| Compound | System | Theory | Remark | Result |
|---|---|---|---|---|
| fluorine interstitial (F_i) in a-In-Ga-Zn-O with In:Ga:Zn = 10:1:1 | site where it relaxes to a fluoride ion in charge state -1, F coordinated to two In atoms at 2.26 and 2.31 Å, E_F at the CBM, relative to ½F2 | r2SCAN | a learned potential made the glass; not checked against measurements; one site in one model | E_form, charge state -1 -3.34 eV |
| interstitial O in non-crystalline In-Ga oxide of metal ratio In:Ga = 2:1 | at a site where it rests at charge 0 as a peroxide ion, with O bonded to In at 2.12 Å, In at 2.19 Å, and O bonded to In at 2.22 Å, In at 2.25 Å, In at 2.35 Å, Fermi level at the conduction band minimum, against ½O2 | r2SCAN | a learned potential made the glass; not checked against measurements, and a related check on crystals missed; a single hole may be bound too weakly; one site in one model | E_form, charge state -1 0.50 eV |
| atomic H coadsorbed with 9.8 preadsorbed NH per nm² on Ru(0001) | cell cross-section 1.02 nm^2 | RPBE//rev-vdW-DF2 | the same calculation in rev-vdW-DF2 missed its lab check on clean surfaces | reaction energy of formation from gaseous H2 0.04 eV; shift in adsorption energy vs. the clean surface (positive if weaker) 0.51 eV |
| interstitial F in non-crystalline In-Ga oxide of metal ratio In:Ga = 3:1 | site where it relaxes to a fluoride ion in the -1 charge state, d(F–In) = 2.25, 2.36, 2.37 Å, E_F = E_C, μ_F = ½E(F2) | r2SCAN | a learned potential made the glass; not checked against measurements; one site in one model | E_form, charge state -1 -2.83 eV |
| Mo(N(CH3)2)2 adsorbed on Mo(321) | - | r2SCAN+rVV10//rev-vdW-DF2 | the same calculation in rev-vdW-DF2 missed its lab check | E_form using solid Mo and CH4, NH3 and H2 gases as references 1.61 eV |
| chlorine interstitial (Cl_i) in a-In-Ga-Zn-O with In:Ga:Zn = 2:3:1 | at a site where it rests at charge -1 as a chloride ion, with Cl bonded to In at 2.62 Å, Ga at 2.66 Å, In at 2.69 Å, In at 2.72 Å, Fermi level at the conduction band minimum, against ½Cl2 | r2SCAN | a learned potential made the glass; not checked against measurements; one site in one model | E_form, charge state -1 -1.17 eV |
| adsorbed CH2 on Si-terminated CoSi2(111) | - | RPBE//rev-vdW-DF2 | the same calculation in rev-vdW-DF2 missed its lab check | reaction energy of formation from gaseous CH4 and gaseous H2 1.18 eV |
| a Si vacancy near the interface of HfO2 on Si(001) | 8.5 Å into the Si from interface 1, the upper (001) face of Si against HfO2, at a site bonded to 4 Si, Fermi level at the VBM of Si, against Si | HISS | one site in one model; the defect moves or rebonds away from this site; not converged with the cell's size; not checked against measurements | E_form(q = -1) 5.61 eV |
| oxygen interstitial (O_i) in amorphous Ga2O3 | peroxide configuration when the defect charge is 0, one O coordinated to Ga at 1.97 and 2.01 Å, the other to Ga at 1.88 and 2.12 Å, Fermi energy at the conduction band edge, relative to ½O2 | HSE06 (relaxed in HSE06) | a learned potential made the glass; not checked against measurements, and a related check on crystals missed; one site in one model | E_form, charge state 0 1.05 eV; E_form, charge state -1 -0.27 eV; E_form, charge state -2 -2.63 eV |
| a-HfO2/a-In3GaZn2O8 interface with a nearby oxygen vacancy | depth 3.9 Å from interface 2 into amorphous In3GaZn2O8, site bonded to 4 In, E_F at VBM(a-In3GaZn2O8), relative to gas-phase O2 molecules | r2SCAN | one site in one model; not checked against measurements | E_form(q = +1) 3.48 eV; E_form(q = 0) 3.98 eV |
| interstitial O2 in amorphous In-Zn-O (In:Zn = 1:5) | for E_F at the CB minimum and a reservoir of O2 gas, at the edge of a void where it settles at charge 0 as triplet O2, one O having zero metal coordination and its partner attached to Zn at 2.27 Å | HSE06 | a learned potential made the glass; not checked against measurements, and a related check on crystals missed; without dispersion; one site in one model | E_form, charge state 0 1.77 eV; E_form, charge state -1 0.86 eV; E_form, charge state -2 -0.11 eV |
| SiHCH2CHCH2 adsorbed on NiSi(111) exposing both Ni and Si atoms | - | r2SCAN+rVV10//rev-vdW-DF2 | the same calculation in rev-vdW-DF2 missed its lab check; the surface itself rearranges | formation energy (gas-phase references: CH4, SiH4, H2) 1.02 eV |